Relaxed structures from a DFT study of SiCl4 adsorbed on Ni-terminated δ-Ni2Si(100) (axes b < a < c) precovered with 3.8 SiCl per nm²

They can include metastable forms and reference structures, such as a clean host or a free molecule. Learned potentials proposed many of the starting structures, and made any amorphous part.

A slab (Cl8Ni48Si29), relaxed in rev-vdW-DF2 with the first 32 atoms held:
85
Lattice="10.2355 0 0 -0.551 10.2207 0 0 0 27.5" pbc="T T F"
Ni 0.311 1.679 6
Ni 7.85 4.234 6
Ni 5.154 6.789 6
Ni 2.457 9.344 6
Ni 4.737 0.949 6.646
Ni 2.041 3.504 6.646
Ni 9.58 6.059 6.646
Ni 6.883 8.614 6.646
Si 9.008 0.055 6.872
Si 6.311 2.61 6.872
Si 3.615 5.165 6.872
Si 0.918 7.72 6.872
Si 2.542 1.332 7.232
Si -0.155 3.887 7.232
Si 7.384 6.443 7.232
Si 4.687 8.998 7.232
Ni 8.507 2.226 7.459
Ni 5.81 4.782 7.459
Ni 3.114 7.337 7.459
Ni 0.417 9.892 7.459
Ni 6.777 0.401 8.104
Ni 4.081 2.956 8.104
Ni 1.384 5.511 8.104
Ni 8.923 8.067 8.104
Ni 0.762 2.154 8.508
Ni 8.3 4.709 8.508
Ni 5.604 7.264 8.508
Ni 2.907 9.819 8.508
Ni 9.268 0.329 9.154
Ni 6.571 2.884 9.154
Ni 3.874 5.439 9.154
Ni 1.178 7.994 9.154
Si 4.982 1.207 9.276
Si 2.289 3.785 9.347
Si 9.838 6.328 9.329
Si 7.151 8.875 9.427
Si 6.085 5.039 9.698
Si 8.757 2.493 9.753
Si 3.354 7.594 9.761
Si 0.652 10.147 9.785
Ni 2.783 1.602 9.931
Ni 0.092 4.146 9.961
Ni 7.635 6.694 9.99
Ni 4.937 9.254 9.957
Ni 7.288 0.812 10.564
Ni 4.489 3.547 10.582
Ni 1.853 5.989 10.608
Ni 9.331 8.514 10.584
Ni 5.184 6.705 10.919
Ni 7.849 4.288 11.05
Ni 0.281 1.732 11.061
Ni 2.517 9.366 11.061
Ni 4.714 1.02 11.513
Ni 2.016 3.493 11.599
Ni 9.639 6.029 11.569
Si 6.318 2.663 11.736
Ni 6.795 8.51 11.74
Si 0.941 7.683 12.124
Si 3.524 5.092 12.234
Ni 0.421 9.898 12.208
Si 8.405 10.197 12.169
Si 2.499 1.361 12.259
Si -0.164 3.874 12.327
Si 7.545 6.357 12.332
Ni 3.217 7.332 12.328
Si 4.614 9.131 12.257
Ni 8.469 2.221 12.435
Ni 5.81 4.836 12.622
Ni 6.731 0.445 12.973
Ni 4.085 2.934 12.983
Ni 1.382 5.527 13.008
Ni 9.007 8.053 12.977
Si 5.324 6.994 13.302
Si 4.957 1.199 14.079
Si 7.434 2.056 14.449
Si 5.646 3.623 14.536
Cl 1.538 5.898 15.311
Cl 5.576 7.491 15.317
Cl 9.354 8.299 15.263
Cl 3.936 0.22 15.605
Cl 8.581 5.108 15.859
Si -0.254 6.529 16.148
Cl 8.315 1.462 16.246
Cl 5.01 4.213 16.428
Cl 0.081 6.908 18.108

A slab (Cl8Ni48Si29), relaxed in rev-vdW-DF2 with the first 32 atoms held:
85
Lattice="10.2355 0 0 -0.551 10.2207 0 0 0 27.5" pbc="T T F"
Ni 0.311 1.679 6
Ni 7.85 4.234 6
Ni 5.154 6.789 6
Ni 2.457 9.344 6
Ni 4.737 0.949 6.646
Ni 2.041 3.504 6.646
Ni 9.58 6.059 6.646
Ni 6.883 8.614 6.646
Si 9.008 0.055 6.872
Si 6.311 2.61 6.872
Si 3.615 5.165 6.872
Si 0.918 7.72 6.872
Si 2.542 1.332 7.232
Si -0.155 3.887 7.232
Si 7.384 6.443 7.232
Si 4.687 8.998 7.232
Ni 8.507 2.226 7.459
Ni 5.81 4.782 7.459
Ni 3.114 7.337 7.459
Ni 0.417 9.892 7.459
Ni 6.777 0.401 8.104
Ni 4.081 2.956 8.104
Ni 1.384 5.511 8.104
Ni 8.923 8.067 8.104
Ni 0.762 2.154 8.508
Ni 8.3 4.709 8.508
Ni 5.604 7.264 8.508
Ni 2.907 9.819 8.508
Ni 9.268 0.329 9.154
Ni 6.571 2.884 9.154
Ni 3.874 5.439 9.154
Ni 1.178 7.994 9.154
Si 5.015 1.218 9.281
Si 2.295 3.796 9.281
Si 9.845 6.342 9.343
Si 7.151 8.895 9.343
Si 0.654 10.142 9.715
Ni 2.798 1.603 9.829
Si 8.744 2.468 9.773
Si 6.041 5.025 9.802
Si 3.342 7.586 9.773
Ni 0.08 4.143 9.92
Ni 7.634 6.706 9.909
Ni 4.93 9.246 9.92
Ni 7.242 0.865 10.63
Ni 4.49 3.389 10.583
Ni 1.822 6 10.63
Ni 9.424 8.595 10.697
Ni 0.323 1.607 11.002
Ni 2.385 9.352 11.002
Ni 7.859 4.197 11.087
Ni 5.116 6.795 11.087
Ni 4.739 0.911 11.505
Ni 2.003 3.503 11.505
Ni 9.532 6.03 11.566
Ni 6.857 8.565 11.566
Si 2.483 1.27 12.021
Si 6.297 2.547 12.162
Si 10.017 3.883 12.226
Si 3.552 5.147 12.162
Si 7.332 6.387 12.197
Si 4.687 8.934 12.226
Ni 5.745 4.712 12.295
Si 0.775 7.632 12.287
Si 8.376 10.128 12.287
Ni 8.569 2.147 12.415
Ni 3.031 7.394 12.415
Ni 0.46 9.938 12.664
Ni 6.703 0.353 13.017
Ni 3.914 2.78 12.999
Ni 1.34 5.434 13.017
Ni 8.836 7.975 13.053
Si 0.11 1.555 13.838
Si 2.345 9.136 13.838
Si 4.448 0.778 13.899
Si 1.886 3.205 13.899
Cl 6.14 0.55 15.278
Cl 1.567 4.883 15.278
Cl 8.738 7.87 15.362
Cl 7.944 4.609 15.47
Cl 5.523 6.904 15.47
Cl 9.692 1.199 15.813
Cl 2.024 8.466 15.813
Si 7.396 6.455 16.108
Cl 7.522 6.587 18.128

A slab (Cl8Ni48Si29), relaxed in rev-vdW-DF2 with the first 32 atoms held:
85
Lattice="10.2355 0 0 -0.551 10.2207 0 0 0 27.5" pbc="T T F"
Ni 0.311 1.679 6
Ni 7.85 4.234 6
Ni 5.154 6.789 6
Ni 2.457 9.344 6
Ni 4.737 0.949 6.646
Ni 2.041 3.504 6.646
Ni 9.58 6.059 6.646
Ni 6.883 8.614 6.646
Si 9.008 0.055 6.872
Si 6.311 2.61 6.872
Si 3.615 5.165 6.872
Si 0.918 7.72 6.872
Si 2.542 1.332 7.232
Si -0.155 3.887 7.232
Si 7.384 6.443 7.232
Si 4.687 8.998 7.232
Ni 8.507 2.226 7.459
Ni 5.81 4.782 7.459
Ni 3.114 7.337 7.459
Ni 0.417 9.892 7.459
Ni 6.777 0.401 8.104
Ni 4.081 2.956 8.104
Ni 1.384 5.511 8.104
Ni 8.923 8.067 8.104
Ni 0.762 2.154 8.508
Ni 8.3 4.709 8.508
Ni 5.604 7.264 8.508
Ni 2.907 9.819 8.508
Ni 9.268 0.329 9.154
Ni 6.571 2.884 9.154
Ni 3.874 5.439 9.154
Ni 1.178 7.994 9.154
Si 4.989 1.212 9.32
Si 2.287 3.781 9.303
Si 7.153 8.877 9.328
Si 9.841 6.34 9.373
Si 8.762 2.496 9.71
Si 6.065 5.054 9.707
Si 3.349 7.57 9.799
Si 0.636 10.145 9.801
Ni 2.782 1.586 9.921
Ni 4.936 9.253 9.919
Ni 0.076 4.138 9.951
Ni 7.622 6.689 9.963
Ni 9.357 8.495 10.541
Ni 7.329 0.846 10.584
Ni 4.498 3.506 10.553
Ni 1.773 5.965 10.584
Ni 7.817 4.209 11.049
Ni 2.479 9.368 11.037
Ni 0.18 1.703 11.137
Ni 5.19 6.686 11.113
Ni 2.04 3.467 11.525
Ni 4.677 0.881 11.568
Ni 9.531 5.999 11.61
Ni 6.86 8.624 11.559
Si 6.257 2.557 11.704
Si 3.576 5.112 12.141
Si 2.447 1.326 12.228
Si 4.687 8.911 12.216
Ni 0.398 9.833 12.244
Si 8.956 0.016 12.26
Si -0.124 3.836 12.261
Si 7.325 6.475 12.276
Ni 3.071 7.319 12.252
Si 0.824 7.607 12.282
Ni 8.429 2.284 12.667
Ni 5.846 4.724 12.653
Ni 4.039 2.9 12.933
Ni 8.87 8.047 12.898
Ni 6.701 0.344 12.977
Ni 1.397 5.437 12.965
Si 7.694 4.107 13.77
Si 4.894 1.147 14.037
Si 7.25 1.799 14.598
Si 5.435 3.506 14.594
Cl 1.642 4.952 15.229
Cl 8.515 5.179 15.365
Cl 4.006 7.271 15.475
Cl 3.889 0.373 15.681
Cl 0.783 8.079 15.985
Si 2.226 6.673 16.241
Cl 8.031 1.381 16.462
Cl 5.021 4.079 16.539
Cl 2.402 6.194 18.203

A slab (Cl8Ni48Si29), relaxed in rev-vdW-DF2 with the first 32 atoms held:
85
Lattice="10.2355 0 0 -0.551 10.2207 0 0 0 27.5" pbc="T T F"
Ni 0.311 1.679 6
Ni 7.85 4.234 6
Ni 5.154 6.789 6
Ni 2.457 9.344 6
Ni 4.737 0.949 6.646
Ni 2.041 3.504 6.646
Ni 9.58 6.059 6.646
Ni 6.883 8.614 6.646
Si 9.008 0.055 6.872
Si 6.311 2.61 6.872
Si 3.615 5.165 6.872
Si 0.918 7.72 6.872
Si 2.542 1.332 7.232
Si -0.155 3.887 7.232
Si 7.384 6.443 7.232
Si 4.687 8.998 7.232
Ni 8.507 2.226 7.459
Ni 5.81 4.782 7.459
Ni 3.114 7.337 7.459
Ni 0.417 9.892 7.459
Ni 6.777 0.401 8.104
Ni 4.081 2.956 8.104
Ni 1.384 5.511 8.104
Ni 8.923 8.067 8.104
Ni 0.762 2.154 8.508
Ni 8.3 4.709 8.508
Ni 5.604 7.264 8.508
Ni 2.907 9.819 8.508
Ni 9.268 0.329 9.154
Ni 6.571 2.884 9.154
Ni 3.874 5.439 9.154
Ni 1.178 7.994 9.154
Si 4.984 1.212 9.317
Si 2.284 3.78 9.329
Si 7.147 8.871 9.319
Si 9.834 6.327 9.37
Si 8.762 2.481 9.743
Si 6.054 5.054 9.737
Si 3.343 7.578 9.79
Si 0.657 10.139 9.782
Ni 2.789 1.591 9.935
Ni 4.933 9.253 9.911
Ni 0.083 4.137 9.962
Ni 7.618 6.701 9.978
Ni 4.472 3.487 10.54
Ni 9.368 8.491 10.535
Ni 7.27 0.808 10.568
Ni 1.78 5.965 10.584
Ni 7.875 4.266 10.995
Ni 2.505 9.402 11.04
Ni 0.314 1.709 11.059
Ni 5.185 6.754 11.077
Ni 4.735 0.936 11.591
Ni 2.034 3.489 11.57
Ni 9.553 6.024 11.617
Ni 6.842 8.599 11.578
Si 6.307 2.631 11.676
Si 9.04 0.037 12.033
Si 3.562 5.134 12.152
Ni 3.079 7.336 12.238
Si 4.649 8.957 12.199
Si 2.495 1.35 12.255
Si -0.171 3.856 12.307
Si 7.377 6.373 12.313
Si 0.848 7.622 12.274
Ni 0.44 9.841 12.259
Ni 8.457 2.217 12.382
Ni 5.805 4.733 12.448
Ni 8.856 8.064 12.92
Ni 6.739 0.35 13.039
Ni 4.072 2.939 12.968
Ni 1.385 5.465 12.986
Si 7.136 8.84 14.035
Si 4.961 1.232 14.066
Si 7.502 2.069 14.405
Si 5.729 3.676 14.435
Cl 1.773 5.209 15.268
Cl 6.18 7.946 15.646
Cl 4.044 0.263 15.653
Cl 8.754 5.397 15.97
Cl 0.419 8.146 16.12
Cl 8.391 1.608 16.234
Cl 5.217 4.415 16.315
Si 0.336 6.147 16.452
Cl 0.809 5.714 18.377

A slab (Cl8Ni48Si29), relaxed in rev-vdW-DF2 with the first 32 atoms held:
85
Lattice="10.2355 0 0 -0.551 10.2207 0 0 0 27.5" pbc="T T F"
Ni 0.311 1.679 6
Ni 7.85 4.234 6
Ni 5.154 6.789 6
Ni 2.457 9.344 6
Ni 4.737 0.949 6.646
Ni 2.041 3.504 6.646
Ni 9.58 6.059 6.646
Ni 6.883 8.614 6.646
Si 9.008 0.055 6.872
Si 6.311 2.61 6.872
Si 3.615 5.165 6.872
Si 0.918 7.72 6.872
Si 2.542 1.332 7.232
Si -0.155 3.887 7.232
Si 7.384 6.443 7.232
Si 4.687 8.998 7.232
Ni 8.507 2.226 7.459
Ni 5.81 4.782 7.459
Ni 3.114 7.337 7.459
Ni 0.417 9.892 7.459
Ni 6.777 0.401 8.104
Ni 4.081 2.956 8.104
Ni 1.384 5.511 8.104
Ni 8.923 8.067 8.104
Ni 0.762 2.154 8.508
Ni 8.3 4.709 8.508
Ni 5.604 7.264 8.508
Ni 2.907 9.819 8.508
Ni 9.268 0.329 9.154
Ni 6.571 2.884 9.154
Ni 3.874 5.439 9.154
Ni 1.178 7.994 9.154
Si 4.983 1.214 9.32
Si 2.282 3.784 9.347
Si 7.149 8.871 9.322
Si 9.837 6.324 9.38
Si 8.762 2.479 9.742
Si 6.051 5.053 9.741
Si 3.347 7.58 9.792
Si 0.657 10.138 9.786
Ni 2.788 1.593 9.938
Ni 4.934 9.253 9.913
Ni 0.082 4.135 9.982
Ni 7.617 6.697 9.98
Ni 4.462 3.497 10.548
Ni 1.793 5.973 10.543
Ni 9.371 8.486 10.534
Ni 7.268 0.803 10.57
Ni 7.874 4.26 10.992
Ni 2.505 9.395 11.043
Ni 0.31 1.705 11.056
Ni 5.175 6.748 11.085
Ni 4.732 0.931 11.595
Ni 2.031 3.484 11.591
Ni 9.547 6.022 11.625
Ni 6.84 8.591 11.582
Si 6.301 2.626 11.67
Si 9.039 0.03 12.032
Si 3.554 5.129 12.222
Si 4.643 8.947 12.201
Si 2.492 1.343 12.255
Si -0.181 3.843 12.336
Si 7.371 6.369 12.315
Ni 3.064 7.324 12.251
Si 0.841 7.619 12.322
Ni 0.44 9.836 12.26
Ni 8.447 2.209 12.381
Ni 5.804 4.724 12.441
Ni 1.363 5.455 12.914
Ni 8.857 8.062 12.92
Ni 6.739 0.34 13.043
Ni 4.066 2.932 12.976
Si 7.151 8.841 14.046
Si 4.958 1.221 14.067
Si 7.496 2.069 14.407
Si 5.725 3.677 14.436
Cl 4.035 0.24 15.63
Cl 6.25 7.902 15.651
Cl 8.376 1.64 16.239
Cl 5.2 4.43 16.292
Cl 3.151 7.483 17.797
Cl 5.238 9.851 18.872
Cl 6 6.643 19.286
Si 4.482 8 19.252
Cl 3.536 8.008 21.054

A slab (Cl4Ni48Si28), relaxed in rev-vdW-DF2 with the first 32 atoms held:
80
Lattice="10.2355 0 0 -0.551 10.2207 0 0 0 27.5" pbc="T T F"
Ni 0.311 1.679 6
Ni 7.85 4.234 6
Ni 5.154 6.789 6
Ni 2.457 9.344 6
Ni 4.737 0.949 6.646
Ni 2.041 3.504 6.646
Ni 9.58 6.059 6.646
Ni 6.883 8.614 6.646
Si 9.008 0.055 6.872
Si 6.311 2.61 6.872
Si 3.615 5.165 6.872
Si 0.918 7.72 6.872
Si 2.542 1.332 7.232
Si -0.155 3.887 7.232
Si 7.384 6.443 7.232
Si 4.687 8.998 7.232
Ni 8.507 2.226 7.459
Ni 5.81 4.782 7.459
Ni 3.114 7.337 7.459
Ni 0.417 9.892 7.459
Ni 6.777 0.401 8.104
Ni 4.081 2.956 8.104
Ni 1.384 5.511 8.104
Ni 8.923 8.067 8.104
Ni 0.762 2.154 8.508
Ni 8.3 4.709 8.508
Ni 5.604 7.264 8.508
Ni 2.907 9.819 8.508
Ni 9.268 0.329 9.154
Ni 6.571 2.884 9.154
Ni 3.874 5.439 9.154
Ni 1.178 7.994 9.154
Si 5.017 1.217 9.282
Si 2.294 3.798 9.282
Si 9.839 6.345 9.359
Si 7.154 8.888 9.359
Si 0.661 10.149 9.716
Ni 2.802 1.607 9.827
Si 8.741 2.47 9.771
Si 6.04 5.024 9.803
Si 3.344 7.584 9.771
Ni 0.077 4.146 9.924
Ni 7.625 6.697 9.938
Ni 4.933 9.244 9.924
Ni 7.244 0.863 10.633
Ni 4.492 3.39 10.588
Ni 1.82 6.003 10.633
Ni 9.426 8.598 10.627
Ni 0.319 1.615 10.997
Ni 2.393 9.349 10.997
Ni 7.854 4.193 11.088
Ni 5.112 6.791 11.088
Ni 4.738 0.91 11.506
Ni 2.002 3.503 11.506
Ni 9.528 6.019 11.585
Ni 6.846 8.561 11.585
Si 2.48 1.267 12.015
Si 6.293 2.545 12.169
Si 10.018 3.875 12.23
Si 3.551 5.143 12.169
Si 4.678 8.935 12.23
Ni 5.747 4.715 12.3
Si 7.336 6.392 12.258
Si 0.779 7.627 12.277
Si 8.371 10.131 12.277
Ni 8.566 2.147 12.419
Ni 3.031 7.391 12.419
Ni 0.453 9.93 12.629
Ni 6.698 0.353 13.023
Ni 3.907 2.773 12.997
Ni 1.34 5.43 13.023
Ni 8.853 7.993 12.963
Si 0.104 1.528 13.84
Si 2.317 9.13 13.839
Si 4.429 0.768 13.9
Si 1.877 3.186 13.9
Cl 6.105 0.551 15.281
Cl 1.57 4.848 15.281
Cl 9.706 1.105 15.795
Cl 1.929 8.474 15.795
